Simulation summary

When a Si dangling bond with two Si back bonds and one O back bond near the Si(001)/HfO2 interface after S addition (0.5 Å into the silicon from its upper (001) interface with HfO2 (interface 1)) is calculated with r2SCAN meta-GGA (remark: one site in one model; shallow levels aren't counted; a lower structure may be missing; the passivant also bonds to other atoms; the defect moves or rebonds away from this site), the stable charge with the Fermi level at the VBM of Si is 1 e and the stable charge with the Fermi level at the CBM of Si is -1 e.